First-principles data

crystal, symmetry, case, theory, remark, result
monoclinic ZrO2, P2_1/c, C_O-Nb_Zr, HSE06, C_O–Nb_Zr(+7) may not be converged, net spin moment (charge +7) 0 μB
alpha-Al2O3, -, C_Al-Ga_Al, HSE06, -, net spin moment (charge +3) 2 μB; net spin moment (charge +2) 1 μB; net spin moment (charge +1) 0 μB
monoclinic HfO2, P21/c, S on O's site next to a vacancy of Hf, HSE06, S_O–v_Hf can rearrange into a lower defect, net spin moment (charge -2) 0 μB; net spin moment (charge -4) 0 μB
quartz (SiO2), P3_221, As_Si-N_O, HSE06, the host may rearrange around As_Si–N_O(-2), net spin moment (charge -2) 0 μB
beta-Ga2O3, C2/m, Be_Ga-Li_i, HSE06, -, net spin moment (charge +1) 1 μB; net spin moment (charge 0) 0 μB
Si, -, Se_Si-Cl_i, HSE06, -, net spin moment (charge +1) 0 μB; net spin moment (charge 0) 1 μB
HfZrO4, Pc, "Ga on Hf's site next to Ta on Hf's site, an ordered alloy", HSE06, the host may rearrange around Ga_Hf–Ta_Hf(+2), net spin moment (charge +2) 2 μB